Computed values

| compound | space group | system | method | result |
|---|---|---|---|---|
| In6PAs2Sb3 | P3m1 | Ge on the As site (site 2 of 2), 1-in-6 replacement | DFT (r2SCAN) | substitutional energy 1.19 eV |
| CoAg3Al3 | R3m | (11-20) slab, slab thickness = 5.7 Å | MACE-MPA-0 (machine-learned potential) | specific surface energy 0.89 J m-2 |
| TaWMoP3 | Pmm2 | neutral interstitial Ta, periodic cell with 48 atoms | DFT (r2SCAN) | electronic density of states near the Fermi level (within about 0.4 eV) 0.408 states/eV per atom |
| Ga3AlAs4 | Fmm2 | - | DFT (r2SCAN) | electron effective mass m* 0.08 m_0 |